First-principles data

orthorhombic SnSi5 (010) surface (space group No. 44), H-capped slab of thickness 11.9 Å by DFT (PBEsol) → IP 4.28 eV
trigonal ordered InAs0.5P0.5 (11-20) surface (space group No. 156), 8.4 Å thick by PBE0@PBE → IP 5.93 eV
MgO (space group Fm-3m), (001) surface, 10.5 Å film by WC → IP 5.22 eV [experiment: MgO (Fm-3m): ionisation energy 9.1 eV (UPS)]
tetragonal Ca3CdO4 (110) surface (space group No. 123), 11.9 Å thick by hybrid DFT (HSE06) → IP 4.90 eV